Al5FeMn4 [#123]
functional: r2SCAN meta-GGA
average DOS within approximately ±0.4 eV of the Fermi level: 0.633 states/eV per atom
spin polarization ratio near the Fermi energy: -45.27 %
maximum site-projected spin moment: 2.662 μB

Pd2La2Mg [#127], neutral He in an interstitial position (He_i), supercell of 30 atoms
functional: r2SCAN meta-GGA
average DOS within approximately ±0.4 eV of the Fermi level: 0.638 states/eV per atom

CuNiLi2O4 [#10]
functional: HSEsol
average DOS within approximately ±0.4 eV of the Fermi level: 0.109 states/eV per atom

Sn3Ti2Se10 [#2], I-on-Se substitution (I_Se) (site 2 of 5), 1 in every 20 substituted
functional: HSE06+D3(BJ)
average DOS within approximately ±0.4 eV of the Fermi level: 0.122 states/eV per atom

NbHfPb2O6 [#107], neutral O vacancy (V_O) (site 3 of 3), supercell of 30 atoms
functional: DFT-LDA
average DOS within approximately ±0.4 eV of the Fermi level: 0.350 states/eV per atom

ordered In0.25Ga1.25Al0.5NP [#1]
functional: r2SCAN meta-GGA
average DOS within approximately ±0.4 eV of the Fermi level: 0.051 states/eV per atom
energy of mixing ΔE_mix (reference states: In3AlN2P2 and Ga3AlN2P2, both in space group Cm): 50.33 meV atom⁻¹

LaRh3Ga2 [P6/mmm]
functional: GAM
average DOS within approximately ±0.4 eV of the Fermi level: 0.575 states/eV per atom

Ti5Si2Bi [#69], Al-on-Si substitution (Al_Si), 1 in every 8 substituted
functional: HSE06 hybrid DFT
average DOS within approximately ±0.4 eV of the Fermi level: 0.722 states/eV per atom

CeIrAlH2 [P63/mmc], neutral Ce-on-Al antisite, 30-atom cell
functional: DFT (PBEsol)
average DOS within approximately ±0.4 eV of the Fermi level: 1.656 states/eV per atom
maximum site-projected spin moment: 0.000 μB

Nb4GeSe8 [#2], neutral Se vacancy (V_Se) (site 1 of 4), supercell of 26 atoms
functional: HSE06 hybrid DFT
average DOS within approximately ±0.4 eV of the Fermi level: 0.274 states/eV per atom

Ti5MgN6 [#12], Mo-on-Ti substitution (Mo_Ti) (site 3 of 3), 1 in every 15 substituted
functional: DFT (PBEsol)
average DOS within approximately ±0.4 eV of the Fermi level: 0.307 states/eV per atom

D019 YMg3, neutral H in an interstitial position (H_i), supercell of 24 atoms
functional: HSEsol
average DOS within approximately ±0.4 eV of the Fermi level: 0.563 states/eV per atom